Computed values

Within MS0, Ag_Au (next to 8 Au and 6 Mg) in monoclinic Mg2Au4Sn (C2/m) (1 in 24) (remark: doubtful: it includes the strain energy of another functional's geometry) is found to have a substitution energy of 0.2 eV.